Simulation summary

Calculations on a C atom (bonded to 3 H and S; one of 2 alike) of intact adsorbed Me2S2 on clean Cu(111) (surface coverage 1.14 nm⁻²) with r²SCAN+rVV10 (remark: at best metastable, as a reacted form is lower) yield a carbon–hydrogen bond length of 1.09 Å, a carbon–sulfur bond length of 1.82 Å and a height h above the top non-H atom of the adsorbate-free slab of 3.3 Å.
With r²SCAN+rVV10, we obtain for a C atom (in a molecule with no bond to the surface; bonded to 3 H and C; one of 3 alike) of intact adsorbed tBuNH2 on SiO2(101) (α-cristobalite, single SiOH: 4.9 nm⁻²) (surface coverage 0.61 nm⁻²) a carbon–hydrogen bond length of 1.09 Å, a length of the C–C bond of 1.53 Å and a height h above the top non-H atom of the adsorbate-free slab of 3.3 Å.